Calculations on Fe₂Co₄CGe₂ (I4/mmm) with PET-OMat-S (machine-learned potential) yield a volume of 10.6 Å^3/atom.

Calculations on CsRbZn₂P₂ (P3̄m1) with HLE16 yield a harmonic average of the effective mass of holes over crystal directions of 0.293 m_e.

With rVV10, we obtain for a neutral vacant S site in Nb₂SSe₃ (P6̄m2) (36-atom cell, from the pure elements) a ΔEf of 2.24 eV.

Calculations on the (110) AgP₃O₈ surface (C2/m) (4.1 Å film) with DFT (LDA) yield an ionization energy of 7.15 eV.

With optB88-vdW, we obtain for Bi2SnO5 (Cmc21) an electron effective mass m* of 0.56 m_e.

With hybrid DFT (HSE06), we obtain for a neutral vacant Te site (site 2 of 5) in CdHg₃ZnTe₅ (Cm) (30-atom cell, from the pure elements) (remark: doubtful: it includes the strain energy of another functional's geometry) a ΔEf of 1.61 eV.

With DFT (LDA), we obtain for a Pt atom occupying a Ni lattice site (next to 11 Ni and 1 P) in Ni₈P (I4/mmm) (1 in 24) (remark: doubtful: it includes the strain energy of another functional's geometry) an energy of substitution of 0.08 eV.

With hybrid DFT (HSE06), we obtain for the (100) MgNiSn₂ surface (Cmmm) (6.9 Å film) an electron work function of 4.29 eV.

With hybrid DFT (HSE06), we obtain for a neutral O vacancy (site 3 of 3) in LiMnBO3 (P-6) (36-atom cell, from the pure elements) (remark: not the ground state) a ΔEf of 6.27 eV.

With DFT (r2SCAN), we obtain for the (001) IrCo surface (I4₁/amd) (7.4 Å film) (remark: doubtful) an electron work function of 5.06 eV.

Calculations on a neutral vacant Te site (site 2 of 4) in Pb₆CdTe₇ (I4/mmm) (28-atom cell, from the pure elements) with hybrid DFT (HSE06) (remark: doubtful: it includes the strain energy of another functional's geometry) yield a ΔEf of 2.30 eV.

With HISS, we obtain for a (110)-cut slab of Sc₂NiGa (about 9 Å thick (on the ordered crystal's own axes)) a theoretical energy gap of 0.00 eV.

With PET-MAD-S 1.6 (machine-learned potential), we obtain for VPd₃Cu₂ (P4/mmm) a lowest zone-center optical phonon frequency (negative if imaginary) of 83.96 1/cm.

With DFT-PBEsol, we obtain for the (101̄0) TiNi₃Zn₂ surface (P3̄m1) (7.1 Å film) a surface energy σ of 2.15 J/m2.

With HISS+SOC, we obtain for the (110) LiZrRhPb surface (F4̄3m) (6.9 Å film) a theoretical smallest valence-to-conduction band gap at the same k-point of 0.184 eV.

With hybrid DFT (HSE06), we obtain for the (100) MgCu₂GeSe₄ surface (I4̄2m) (11.4 Å film) an electron affinity of 4.97 eV.

With DFT (r2SCAN), we obtain for a 2D sheet of CoO₈Cl₂ (R3̄) (1 layer) a net magnetic moment μ of 0.27 Bohr magnetons per atom.

Calculations on Cr₂Rh₃Zn (P4/mmm) with hybrid DFT (HSE06) yield a net magnetic moment μ of 1.00 Bohr magnetons per atom.

With DFT-PBEsol, we obtain for a (101̄0)-cut slab of Y₂Pt₄InAl (about 8 Å thick) a theoretical energy gap of 0.00 eV.

Calculations on an Au atom occupying a Zn lattice site in zinc-blende ZnS (3.7% Au) with DFT (r2SCAN) yield a lattice constant a of 5.399 Å, a ⟨dNN⟩ (dopant site, 4-fold coordination) of 2.452 Å and a change in cell volume per atom of 0.554 %.

Calculations on the (110) Cs₂TlMnCl₆ surface (Fm3̄m) (14.9 Å film) with r2SCAN+rVV10 (remark: doubtful: it includes the strain energy of another functional's geometry) yield a surface energy σ of 0.27 J/m2.

With r2SCAN+SOC, we obtain for the (10-10) surface of Ti5In (P-62m) (4.4 Å film) (remark: doubtful: it includes the strain energy of another functional's geometry) a surface energy σ of 2.20 J/m2.

With AM05, we obtain for the (110) Ti₃In surface (Fm3̄m) (6.9 Å film) (remark: doubtful: the cell's symmetry or starting geometry may have kept it from a lower structure) an electron work function of 3.75 eV.

With hybrid DFT (HSE06), we obtain for Mo6CuPt (Pm-3) a heat of formation of 0.07 eV per atom.